Simulation summary

With LAK on r2SCAN geometries, we obtain for an O vacancy (charge +1; the missing O was bonded to 4 In; nearest metals In at 2.2 Å, In at 2.3 Å, In at 2.5 Å, In at 2.5 Å and Ga at 3.5 Å) in amorphous InGaZnO4 with a low mass density of 5.53 g cm⁻³ (remark: not checked against measurements; a learned potential made the glass; this form is never the stable one in HSE06) a standard deviation of the full EPR spectrum due to In, Ga and H hyperfine splittings of 236.6 mT, a second-moment width √M_2 of the full In, Ga and H ESR hyperfine envelope omitting the nucleus with the largest share of M_2 of 153.8 mT and a fractional spin participation ratio in a supercell of approximately 170 atoms of 0.063.